DFT results

HSE06 gives S_Si-Sn_Si in c-Si (charge +1, spin 1/2, about C3v symmetry, nucleus: Si with 4 Si at 2.35 to 2.36 Å, 8.12 Å from the atom with the most spin, mean of 3 alike) (remark: probably depends on the cell's size; the isotropic part lacks core polarization) a ²⁹Si isotropic hyperfine coupling constant of -9.65 MHz and an anisotropic ²⁹Si hyperfine constant b (A∥ = a + 2b) of -0.23 MHz.
PBEsol on HSE06 geometries gives Al_Si-Si_N in beta-Si3N4 (P6_3/m) (charge +1, spin 1/2, on the N site with 3 Si at a mean 1.73 Å, about C1 symmetry, nucleus: Si with 1 N at 1.92 Å, 2 Si at 2.21 Å and 1 Al at 2.49 Å, part of the defect and with the most spin) (remark: this charge is never the stable one; the isotropic part lacks core polarization) a ²⁹Si isotropic hyperfine coupling constant of -232 MHz and an anisotropic ²⁹Si hyperfine constant b (A∥ = a + 2b) of -67.1 MHz.
DD-PBE0 on HSE06 geometries predicts that N_O-Na_i in α-quartz SiO2 (P3_221) (charge -1, spin 1/2, about C1 symmetry, nucleus: Si with 4 O at 1.66 to 1.76 Å, with the most spin) (remark: this charge is never the stable one; the isotropic part lacks core polarization) has a ²⁹Si isotropic hyperfine coupling constant of -842 MHz and an anisotropic ²⁹Si hyperfine constant b (A∥ = a + 2b) of -39.5 MHz.
r2SCAN on HSE06 geometries predicts that Ru_Si in 4H-SiC (P6_3mc) (4H polytype, charge +1, spin 1/2, on the hexagonal site of Si, about C1 symmetry, nucleus: Si with 4 C at 1.88 to 1.91 Å, 3.11 Å from the atom with the most spin) (remark: sensitive to the k-mesh; the isotropic part lacks core polarization) has a ²⁹Si isotropic hyperfine coupling constant of -26.0 MHz and an anisotropic ²⁹Si hyperfine constant b (A∥ = a + 2b) of -4.36 MHz.
r2SCAN on HSE06 geometries predicts that interstitial vanadium (V, which isn't a vacancy) in zinc-blende SiGe (F-43m) (an ordered alloy, charge 0, spin 1/2, about C3v symmetry, nucleus: Si with 4 Ge at 2.39 to 2.48 Å and 1 V at 2.43 Å, 2.43 Å from the atom with the most spin, mean of 3 alike) (remark: the ground state is unsure; the isotropic part lacks core polarization) has a ²⁹Si isotropic hyperfine coupling constant of 52.5 MHz and an anisotropic ²⁹Si hyperfine constant b (A∥ = a + 2b) of 1.34 MHz.
PBEsol on HSE06 geometries predicts that Bi_Si in sinoite (Si2N2O) (charge 0, spin 1/2, about C1 symmetry, nucleus: Si with 1 O at 1.63 Å and 3 N at 1.72 to 1.73 Å, 1.63 Å from the atom with the most spin) (remark: the isotropic part lacks core polarization) has a ²⁹Si isotropic hyperfine coupling constant of 13.0 MHz and an anisotropic ²⁹Si hyperfine constant b (A∥ = a + 2b) of -0.91 MHz.
HSE06 predicts that Si on Hf's site next to Ti on Hf's site in HfO2 (Pca21) (charge -3, spin 3/2, about C1 symmetry, nucleus: Si with 3 O at 1.67 to 1.70 Å, part of the defect, 3.24 Å from the atom with the most spin) (remark: a state with opposed spins is lower; the ground state is unsure; the electron may be partly the host's own; the isotropic part lacks core polarization) has a ²⁹Si isotropic hyperfine coupling constant of -540 MHz and an anisotropic ²⁹Si hyperfine constant b (A∥ = a + 2b) of -20.1 MHz.